DFT results

Task: estimate the harmonic transition-state theory on optB88-vdW//rev-vdW-DF2 result for the reaction Mo((CH3)3CN)2(N(CH3)2)2* → Mo((CH3)3CN)(N(CH3)2)2* + (CH3)3CN* on Mo(321) precovered with 1.8 (CH3)3CN per nm² (supercell area of 1.67 nm²) (remark: the same calculation in rev-vdW-DF2 missed its lab check on clean surfaces' barriers; may be too fast, as any rise to the separated fragments isn't counted).
Answer: log10 γ (reaction probability per gas-phase collision with the surface, no blocking by the layer, 300 °C) 0.0